Simulation summary

amorphous In-Ga-O with In:Ga = 1:5, Ga atom (neighbours O at 1.83, 1.85, 1.88 and 1.90 Å; nearest metal Ga at 3.05 Å; 4.72 Å from the defect) at an O vacancy (charge +1; the missing O was bonded to 3 Ga; nearest metals Ga at 1.7 Å, Ga at 1.9 Å, Ga at 2.3 Å, In at 3.5 Å and Ga at 3.7 Å) by LAK on r²SCAN geometries (remark: a learned potential made the glass; this form is never the stable one in HSE06) => s-projected atomic spin population (PAW sphere) 0.002 electrons, p-orbital spin population in the atom's PAW sphere 0.003 electrons, atomic d spin population ρd within the PAW radius 0.001 electrons
the reaction Al(CH3)Cl2* → Al(CH3)Cl* + Cl* on Ru(0001) by harmonic transition-state theory on rev-vdW-DF2 (remark: this method missed its lab check on barriers; a bond is so stretched that an adsorbate may be little more than its pieces; the path may not begin at the reactant's pose; no saddle, as the path falls straight to the products) => decadic logarithm of the forward rate coefficient in s⁻¹ at 200 °C 10.7, decadic logarithm of the forward rate coefficient in s⁻¹ at 300 °C 11.0, decadic logarithm of the forward rate coefficient in s⁻¹ at 400 °C 11.2
ordinary-density a-SiO2 from a bond-switching model, with one extra Ga atom, most stable site in each amorphous cell, cell-averaged by r2SCAN (remark: not checked against measurements; the glass is a bond-switching model) => transition level ε(2+/3+) measured from the VBM 0.13 eV, transition level ε(+/2+) measured from the VBM 0.19 eV, transition level ε(0/+) measured from the VBM 4.74 eV
CHOH dissociation into CH and OH on the Si-terminated (011) surface of IrSi (lattice axes b < a < c) by optB88-vdW//rev-vdW-DF2 (remark: the same calculation in rev-vdW-DF2 missed its lab check) => intrinsic activation energy of the surface step, from the adsorbed reactant 0.05 eV
the reaction Al(C2H5)2(EtCp)* → Al(C2H5)2* + (EtCp)* on Al/Ni-terminated NiAl(110) by harmonic transition-state theory on r²SCAN+rVV10//rev-vdW-DF2 (remark: the same calculation in rev-vdW-DF2 missed its lab check on barriers; only an estimate, as no saddle converged) => log10 kb (s⁻¹ per site, unit coverages) at 300 °C 5.6, log10 γ at 300 °C, γ = reaction probability per gas-surface collision 0.0
diamond cubic Si [Fd-3m], nearest-neighbor C_i–Ga_Si pair, minimum-energy configuration at every charge state by DD-r²SCAN => transition level ε(-/0) measured from the VBM 0.76 eV, pressure coefficient of ε(0/-1) − EV -6 meV/GPa, pressure derivative of the (0/-1) level depth below the conduction-band minimum -11 meV/GPa
Al [Fm-3m], in uniaxial strain normal to (110), lateral lattice held by r2SCAN (remark: past the first instability in r2SCAN) => spacing of the Al-Al neighbours stretched most by the load at 36% strain in tension 3.835 Å
asymmetric coincidence-site-lattice GB in bcc Mo, Σ = 75, 52.2°, (3 -4 0)/(2 -11 10), with H interstitial, rank 1 among 210 sites, lowest MLIP energy first, solute density 0.67 nm⁻² by RPBE (remark: not checked against measurements) => segregation energy vs. lowest-energy bulk site in Mo (E_seg < 0: bound) -0.87 eV
gas-phase dissociation GaMe2(OiPr) → GaMe2 + OiPr by B2GP-PLYP-D3(BJ)//ωB97X-D3(BJ) (remark: not checked against measurements) => bond dissociation energy (BDE) at 0 K 4.23 eV
reaction of [Ni(H2O)6]²⁺ with C3H3N2⁻ in water to give [Ni(C3H4N2)(OH)(H2O)4]⁺ and H2O, ligand, in any protonation state: pyrazole by ωB97M-V/SMD//B3LYP-D4 with 12 explicit outer waters (remark: this method missed its lab check; the method's mean absolute error on like measurements is 1.8 log units) => log K for binding at 25 °C 10.6, ΔG° of reaction at 25 °C -60.8 kJ/mol
otherwise clean InP(001)-2×4 with mixed dimers, reaction AsH2C(CH3)3(g) + CH3* → AsHC(CH3)3* + CH4(g) (exchange with a surface group; the molecule's H atom bonds to the surface group's C atom, and the rest of the molecule stays on the surface) at a surface In atom, a neighbouring P bears H, 2.77 nm² cell by HSE06-D3(BJ)//r²SCAN+rVV10 (remark: not checked against measurements) => adsorption energy before reaction (negative if bound) -1.09 eV, reaction energy with both reactants and products at infinite separation -1.51 eV, E(adsorbed products) − E(separated reactants), before desorption -1.66 eV, energy required to desorb the gaseous product 0.15 eV
the reaction CHCHCHCHCH* → CHCHCCHCH* + H* on Si-terminated PtSi(011) (axes b < a < c) by harmonic transition-state theory on rev-vdW-DF2 (remark: this method missed its lab check on barriers) => decadic logarithm of the forward rate coefficient in s⁻¹ at 200 °C 4.9, decadic logarithm of the forward rate coefficient in s⁻¹ at 300 °C 6.2, decadic logarithm of the forward rate coefficient in s⁻¹ at 400 °C 7.1, log10 kb (s⁻¹ per site, unit coverages) at 300 °C 5.9
Si(CF3) + H⁻ channel of DEA to gaseous SiH(CF3) by CCSD(T)//ωB97X-D3(BJ) (remark: not checked against measurements) => 0 K thermochemical limit for the reaction 2.55 eV
rhombohedral Au7Cs4Sn2 [R-3m], relaxed using the r2SCAN functional by r²SCAN+SOC + Boltzmann transport with a constant mean free path (remark: not checked against measurements) => relative resistivity change in a transverse magnetic field (orbital effect, averaged over three axes, B times mean free path of 100 T nm) 1.0 %, relative resistivity change in a transverse magnetic field (orbital effect, averaged over three axes, B times mean free path of 1000 T nm) 32 %, ordinary (orbital) longitudinal magnetoresistance averaged over three axes at a field–mean-free-path product of 100 T nm 0.79 %, ordinary (orbital) longitudinal magnetoresistance averaged over three axes at a field–mean-free-path product of 1000 T nm 27 %
bare Mo(110) versus amorphous SiO2 with 4.1 OH per nm², initial uptake of bis(tert-butylimido)bis(dimethylamido)molybdenum after the inhibitor acetylacetone (enol) (100 Pa; a full layer wherever it stays), precursor at 10 Pa by transition-state theory on r²SCAN+rVV10 (no better than guessing on published processes) (remark: this method missed its lab check on sticking probabilities; first steps on ideal surfaces, not a film's selectivity; one patch of a glass that a learned potential made; the slab has a lower form; this approach missed its lab check on selectivity; uptake on Mo(110) may be too low; uptake on SiO2 may be too high) => log10 of the relative uptake rate on Mo(110) versus SiO2 at 150 °C -53.3, log10 of the relative uptake rate on Mo(110) versus SiO2 at 250 °C -45.0, log10 of the relative uptake rate on Mo(110) versus SiO2 at 350 °C -39.4
HfO2 [Pca21], C on O's site next to interstitial H, in its lowest form at each charge by HSE06 (remark: its two charges lie on unlike sites or axes; not checked against measurements) => transition level ε(-/+) measured from the VBM 2.94 eV, pressure coefficient of ε(+1/-1) − EV 3 meV/GPa, pressure derivative of the (+1/-1) level depth below the conduction-band minimum 6 meV/GPa